* calcium polonide in Fm-3m: the relaxation of a second structure type (r2SCAN+rVV10) calculated change of the functional's gap to the zinc-blende form 0.98 eV, change of volume to the zinc-blende form 36.3 %
* NaCl-type mercury polonide: the relaxation of a second structure type (r2SCAN) calculated change of the functional's gap to the zinc-blende form 0.00 eV, change of volume to the zinc-blende form 27.3 %